| compound | space group | system | method | atomic volume [Å³ per atom] |
|---|---|---|---|---|
| K2NaTa3O9 | P-3m1 | -0.8% biaxial strain in the (0001) plane | HSE06 | 12.4 |
| PbHfSe3 | Amm2 | - | SCAN | 28.7 |
| Zn4SeSTe2 | C2 | - | PET-OMat-S (machine-learned potential) | 25.5 |
| C14H20AuF12N2O2 | P2/c | - | r2SCAN+D4 | 9.6 |